La₂Hf₂O₅S₂ in No. 139 was studied in r2SCAN, where its F_vib including zero-point energy at 50 K equals 52 meV atom⁻¹, its F_vib including zero-point energy at 100 K equals 50 meV atom⁻¹, its F_vib including zero-point energy at 200 K equals 38 meV atom⁻¹, its F_vib including zero-point energy at 298 K equals 17 meV atom⁻¹, its F_vib including zero-point energy at 600 K equals -87 meV atom⁻¹ and its F_vib including zero-point energy at 1000 K equals -282 meV atom⁻¹. Within r2SCAN+rVV10, Sr₆Bi₃O₂ in No. 139 is found to have a F_vib including zero-point energy at 50 K of 23 meV atom⁻¹, a F_vib including zero-point energy at 100 K of 17 meV atom⁻¹, a F_vib including zero-point energy at 200 K of -9 meV atom⁻¹, a F_vib including zero-point energy at 298 K of -47 meV atom⁻¹, a F_vib including zero-point energy at 600 K of -206 meV atom⁻¹ and a F_vib including zero-point energy at 1000 K of -476 meV atom⁻¹. Ba4InTaO8 in Cmmm was studied in r2SCAN, where its F_vib including zero-point energy at 50 K equals 48 meV atom⁻¹, its F_vib including zero-point energy at 100 K equals 45 meV atom⁻¹, its F_vib including zero-point energy at 200 K equals 29 meV atom⁻¹, its F_vib including zero-point energy at 298 K equals 5 meV atom⁻¹, its F_vib including zero-point energy at 600 K equals -109 meV atom⁻¹ and its F_vib including zero-point energy at 1000 K equals -317 meV atom⁻¹. Within r2SCAN, Ag₆SiO₄(SO₄) in No. 141 is found to have a F_vib including zero-point energy at 50 K of 64 meV atom⁻¹, a F_vib including zero-point energy at 100 K of 60 meV atom⁻¹, a F_vib including zero-point energy at 200 K of 44 meV atom⁻¹, a F_vib including zero-point energy at 298 K of 20 meV atom⁻¹, a F_vib including zero-point energy at 600 K of -90 meV atom⁻¹ and a F_vib including zero-point energy at 1000 K of -291 meV atom⁻¹.